Computed values

PET-OMAD-S (machine-learned potential) predicts that In2AlN3 (P3m1) (at 15 GPa) has an atomic volume of 13 Å^3/atom.
PET-MAD-S 1.6 (machine-learned potential) predicts that rhombohedral ordered AlP0.4Sb0.6 (R3m) has an atomic volume of 26 Å^3/atom.
OFR2 gives rhombohedral Ti2Se3 (titanium selenide) (R-3c) (ε_biax = -0.5% in the (0001) plane) an atomic volume of 20 Å^3/atom.
DFT-r2SCAN predicts that tetragonal ordered Ti0.5Hf0.5 (P4/mmm) has an atomic volume of 20 Å^3/atom.
HSE06+D3(BJ) predicts that trigonal ZrTaSnS6 (zirconium tantalum tin sulfide) (P3m1) (at a pressure of 2 GPa) has an atomic volume of 19 Å^3/atom.
DFT-r2SCAN predicts that SbPO4 (Cmcm) has an atomic volume of 14 Å^3/atom.
DFT-r2SCAN predicts that trigonal CsSrBiBr6 (cesium strontium bismuth bromide) (P312) has an atomic volume of 45 Å^3/atom.
DFT-PBEsol gives orthorhombic intermetallic Cd3Ag (Cmmm) an atomic volume of 19 Å^3/atom.